DFT results

| crystal | case | method | remark | √(C33^D/ρ) [km s⁻¹] |
|---|---|---|---|---|
| wurtzite Ga0.75Sc0.25N with Lu on 16.7% of the cation sites | stress-free, one quasi-random Ga28Sc12Lu8N48 cell | LDA | not checked against measurements | 5.96 |